DFT results

Formula & System & Theory & Remark & σ_ideal/σ_ideal,bulk − 1, bulk pulled the same way in its primitive cell [%] \\
\hline
the Σ3 (112)[1-10] symmetric tilt grain boundary in bcc W & pulled along its normal at 0 K with the lateral lattice held, 20-site bicrystal 2.7 Å across at its narrowest with boundaries 13 Å apart & r²SCAN & not checked against measurements; too small to tell from the scatter between runs & -4.3 \\
the (11-21)[1-100] symmetric tilt grain boundary in hcp Ru & pulled along its normal at 0 K with the lateral lattice held, 40-site bicrystal 4.7 Å across at its narrowest with boundaries 13 Å apart & GGA-PBEsol & not checked against measurements & -23.8 \\